DFT results

1. bare α-Al2O3(0001), surface O atom (bonded to 5 Al; 2.2 Å below the adsorbate-free surface's top heavy atom; one of 2 alike) beside reacted AlEt3 (split into C2H5Al (on O) and 2 × C2H5 (on Al)), coverage 0.73 per nm²: r2SCAN+rVV10 (remark: other products may be lower) shortest bond length O-Al 1.87 Å, longest bond length O-Al 2.11 Å